Computed values

With r²SCAN+rVV10, we obtain for individual Mo atom on a free-standing 1H-WSe2 monolayer in which O occupies one Se site of the upper Se plane (remark: this method missed its lab check) a penetration transition-state energy vs. free atom of 0.12 eV, a saddle-point energy for Mo permeation through the sheet, relative to bulk Mo of 6.11 eV and an energy at the through-sheet saddle point with respect to an adatom on the defect-free sheet of 0.84 eV.